First-principles data

When tetragonal ZrNbSe4 [I-4m2, No. 119] is calculated with DFT (LDA), the heat of formation is -0.90 eV/atom.
When AlSbAs2 [Cm] is calculated with DFT-PBEsol, the heat of formation is -0.09 eV/atom.
When monoclinic Rb2CaCd2Te4 [C2/m, No. 12] is calculated with MACE-MPA-0 (machine-learned potential), the heat of formation is -0.99 eV/atom.
We ran r2SCAN+SOC on cubic Mg2AuAg [Fm-3m, No. 225] and found that its heat of formation is -0.44 eV/atom.
We ran HSE06+D3(BJ) on rhombohedral ordered Sc2S0.5Se1.5Te [R3m, No. 160] and found that its heat of formation is -1.80 eV/atom.
We ran SCAN+rVV10 on tetragonal Ba2Sc2O5 [P4/mmm, No. 123] and found that its heat of formation is -3.52 eV/atom.
We ran DFT-PBEsol on cubic ZrCu4Ga [F-43m, No. 216] and found that its heat of formation is -0.16 eV/atom.
We ran DFT-r2SCAN on tetragonal KBa2SbO [P4/mmm, No. 123] and found that its heat of formation is -1.74 eV/atom.
Experimentally, SnSe2 (P-3m1) has a formation enthalpy of -121.34 kJ/mol. When 1T-stannic selenide [P-3m1, No. 164] is calculated with rVV10 (remark: doubtful: it relaxed to a cell whose proportions differ from the given one's by over 8%), the heat of formation is -0.30 eV/atom.
We ran SevenNet-0 (machine-learned potential) on tetragonal TaIr3Al2 [P4/mmm, No. 123] and found that its heat of formation is -0.88 eV/atom.
We ran MACE-MPA-0 (machine-learned potential) on monoclinic BaSrPtO3 [C2/m, No. 12] and found that its heat of formation is -2.11 eV/atom.
When trigonal KNaPH [P3m1, No. 156] is calculated with vdW-DF2, the heat of formation is -0.45 eV/atom.
When AuGa5Te8 [P-42m] is calculated with TM (remark: doubtful: it includes the strain energy of another functional's geometry), the heat of formation is -0.24 eV/atom.
When Cd2ZnS3 [Imm2] is calculated with DFT (LDA), the heat of formation is -0.75 eV/atom.
We ran r2SCAN+rVV10 on CdNbPt2 [P4/mmm] and found that its heat of formation is -0.61 eV/atom.
When tetragonal Ta3Ru [P4/mmm, No. 123] is calculated with DFT-r2SCAN, the heat of formation is -0.31 eV/atom.
We ran DFT (LDA) on rhombohedral ordered AlSb0.75As0.25 [R-3m, No. 166] (remark: doubtful: it includes the strain energy of another functional's geometry) and found that its heat of formation is -0.05 eV/atom.
We ran MS0 on tetragonal MgCu2SnSe4 [I-4, No. 82] and found that its heat of formation is -0.52 eV/atom.
We ran vdW-DF3-opt1 on tetragonal Ca2RhGaN [P4/mmm, No. 123] and found that its heat of formation is -0.69 eV/atom.
We ran DFT (LDA) on cubic Nb3Pd [Pm-3n, No. 223] and found that its heat of formation is -0.18 eV/atom.
We ran DFT-PBEsol on rhombohedral ordered Mg0.8Hg0.2S0.2Te0.8 [R3m, No. 160] and found that its heat of formation is -0.76 eV/atom.
When orthorhombic MoCu3 [Pmm2, No. 25] is calculated with PET-OMAD-S (machine-learned potential), the heat of formation is 0.25 eV/atom.
We ran OFR2 on orthorhombic Zr6Mn2FeRh3 [Cmmm, No. 65] (remark: doubtful: it includes the strain energy of another functional's geometry) and found that its heat of formation is -0.49 eV/atom.
When tetragonal ZrNbZn [I4mm, No. 107] is calculated with r2SCAN+SOC, the heat of formation is -0.06 eV/atom.